According to DFT-r2SCAN, AuCuMgRh [Pmmm] has an interband part of Im ε(ω) at a photon energy of 0.5 eV of 40, an interband part of Im ε(ω) at a photon energy of 0.75 eV of 35, an interband part of Im ε(ω) at a photon energy of 1 eV of 26, an interband part of Im ε(ω) at a photon energy of 1.25 eV of 21, an interband part of Im ε(ω) at a photon energy of 1.5 eV of 21 and an interband part of Im ε(ω) at a photon energy of 2 eV of 17.

According to DFT-r2SCAN, Sr2Ag5Ga4 [Fmmm] has an interband part of Im ε(ω) at a photon energy of 0.5 eV of 73, an interband part of Im ε(ω) at a photon energy of 0.75 eV of 60, an interband part of Im ε(ω) at a photon energy of 1 eV of 43, an interband part of Im ε(ω) at a photon energy of 1.25 eV of 33, an interband part of Im ε(ω) at a photon energy of 1.5 eV of 24 and an interband part of Im ε(ω) at a photon energy of 2 eV of 14.